{"compound": "FeOCl", "space_group": "Pmmn", "system": "sheet, 1 layer", "method": "rev-vdW-DF2", "remark": "not the ground state", "cleavage energy [J/m2]": 0.23}
{"compound": "ordered Cd0.5Hg0.5S", "system": "slab model of the (11-20) surface, t_film ≈ 8 Å, surface ∥ parent {110}_cubic", "method": "DFT-PBE", "ionization energy [eV]": 5.81}